Computed values

Q: What does r2SCAN, from the Fermi surface give for RuSc3 [I-42m]?
A: The direction-averaged plasma frequency is 1.66 eV.

Q: What does r2SCAN+rVV10, from the Fermi surface give for Ba2CrN3Sr [P21/m]?
A: The direction-averaged plasma frequency is 1.27 eV.

Task: estimate the r2SCAN, from the Fermi surface result for GeNbTa6 [Pmm2].
Answer: direction-averaged plasma frequency 2.91 eV

Task: estimate the r2SCAN, from the Fermi surface result for FeIr3 [I4/mmm].
Answer: direction-averaged plasma frequency 5.37 eV

Q: What does r2SCAN, from the Fermi surface give for PaB12 [Fm-3m]?
A: The direction-averaged plasma frequency is 4.21 eV.

Q: What does r2SCAN, from the Fermi surface give for GaZr3 [P63/mmc]?
A: The direction-averaged plasma frequency is 2.62 eV.

Q: What does r2SCAN+rVV10, from the Fermi surface give for PtTe [R-3m]?
A: The direction-averaged plasma frequency is 6.12 eV.

Task: estimate the r2SCAN, from the Fermi surface result for Pd3Pt3Ti2 [P63/mmc].
Answer: direction-averaged plasma frequency 2.54 eV

Task: estimate the r2SCAN+rVV10, from the Fermi surface result for BiCsPd5S2 [Amm2].
Answer: direction-averaged plasma frequency 3.56 eV

Q: What does r2SCAN+rVV10, from the Fermi surface give for NiBi6I [C2/m]?
A: The direction-averaged plasma frequency is 2.23 eV.

Q: What does r2SCAN+rVV10, from the Fermi surface give for Ca3Tl2Pb7H4 [P4/mmm]?
A: The direction-averaged plasma frequency is 4.87 eV.

Q: What does r2SCAN+rVV10, from the Fermi surface give for KO9W3 [P6/mmm]?
A: The direction-averaged plasma frequency is 3.60 eV.

Task: estimate the r2SCAN+rVV10, from the Fermi surface result for InPb2Rh3 [P63/mmc].
Answer: direction-averaged plasma frequency 3.96 eV

Task: estimate the r2SCAN+rVV10, from the Fermi surface result for Lu4ReTe2 [I4/mcm].
Answer: direction-averaged plasma frequency 2.39 eV

Task: estimate the r2SCAN+rVV10, from the Fermi surface result for PrPd6In6 [P6/mmm].
Answer: direction-averaged plasma frequency 3.41 eV

Task: estimate the r2SCAN, from the Fermi surface result for Ge3Si2Y3 [P-62m].
Answer: direction-averaged plasma frequency 3.57 eV